Crystal; Symmetry; Case; Theory; Energy relative to the unstrained cell [meV/atom]; Uniaxial stress, positive in tension [GPa]
Ge2N2O; Cmc21; -1.2% uniaxial strain along [001]; PET-OMat-S (machine-learned potential); 1.744; -2.873
Li3Ag3Sn2; R3m; +1% uniaxial strain along [1-100], other dimensions held; CHGNet 0.3.0 (machine-learned potential); 0.407; 0.708
RbZn4As3; P4/mmm; +1.6% uniaxial strain along [110]; CHGNet 0.3.0+D3(BJ) (machine-learned potential); 0.340; 0.285
Ti5HfCN5; Cm; -1% uniaxial strain along [100]; GFN1-xTB (tight binding); 0.808; -3.049